First-principles data

monoclinic zirconia in P2₁/c, No. 14, substitutional Tc on the Zr site, charge -3, spin 1, about C1 symmetry, nucleus: Tc with 4 O at 1.98 to 2.13 Å and 2 Zr at 2.71 to 2.75 Å, part of the defect and with the most spin
functional: r2SCAN on HSE06 geometries
remark: transition-metal guests' couplings missed their lab check; this charge is never the stable one; the ground state is unsure; the orbital term is left out, and may be large
isotropic ⁹⁹Tc hyperfine coupling a: -315 MHz
technetium-99 anisotropic hyperfine coupling b (A∥ = a + 2b): 58.0 MHz

rutile TiO2 in P42/mnm, Tc on Ti's site, charge +1, spin 1, about C2 symmetry, nucleus: Tc with 6 O at 1.85 to 2.04 Å, part of the defect and with the most spin
functional: r2SCAN on HSE06 geometries
remark: transition-metal guests' couplings missed their lab check; the orbital term is left out, and may be large
isotropic ⁹⁹Tc hyperfine coupling a: -318 MHz
technetium-99 anisotropic hyperfine coupling b (A∥ = a + 2b): 57.9 MHz